Calculated properties

DFT (r2SCAN) gives BiVO4 [#115] (remark: doubtful: it includes the strain energy of another functional's geometry) an enthalpy of formation of -1.57 eV atom⁻¹.

DFT (r2SCAN) predicts that Ti3Nb3Al2C4 [#156] has a mean atomic volume of 13.1 A^3/atom.

DFT (PBE) predicts that TiNb2CN2 [I4mm] has an a-axis length of 3.111 Å, a lattice parameter c of 13.16 Å, a mass density of 7.136 g/cm³, an average nearest-neighbor distance of 2.154 Å, a shortest bond length from Nb to its first coordination sphere of 2.181 Å and a longest Nb–neighbour distance in the first coordination sphere of 2.270 Å.

DFT (PBE) gives CaTiCo10 [#191] (remark: doubtful) a mean density of states in a window of roughly ±0.4 eV centred on E_F of 1.372 states/eV per atom, a near-E_F spin polarization of -67.38 % and a highest spin moment of any atom of 1.611 μ_B.

DFT (PBEsol) gives ZnGaPS [R3m] (-1% biaxial strain in the (0001) plane) (remark: without LO-TO splitting) a highest phonon wavenumber at q = 0 (without LO–TO splitting) of 380 cm^-1.

DFT (r2SCAN) predicts that Cd6Se5Te [P3m1] has an electron band mass of 0.09 mₑ.

Stillinger-Weber (force field) predicts that Cd3Hg4S4Se3 [R3m] (remark: without LO-TO splitting) has a highest phonon wavenumber at q = 0 (without LO–TO splitting) of 363 cm^-1.

DFT (r2SCAN) gives PbSc2TiO6 [#155] a theoretical min. direct gap of 2.139 eV.

DFT (PBE) predicts that ScHg2SbO6 [#225] (lattice fixed to that of ScCd2SbO6) has an average nearest-neighbor distance of 2.152 Å and an average Hg-site bond length (12 nearest neighbors) of 2.844 Å.

MS2 gives SiO2 [#227] (at 3 gigapascals) (remark: doubtful) an orientationally averaged effective hole mass (harmonic average) of 1.574 mₑ.

PET-MAD-S 1.6 (machine-learned potential) gives CdZnS2 [Pmc21] a B_0 of 67 GPa.

MACE-MPA-0 (machine-learned potential) gives CsCdI2Br [#5] a mean atomic volume of 41.0 A^3/atom.